Q: What does DFT-HSE06 give for a Si dangling bond (backed by two Si and one O) with B in place of the Si near the interface of Al2O3 on Si(001) (depth 0.6 Å in the Si, lower (001) face against Al₂O₃, interface 2) (remark: one site in one model; this method missed its lab check)?
A: The isotropic hyperfine coupling constant A_iso of the 11B nucleus with the most spin density, charge state -1 is 59.3 MHz.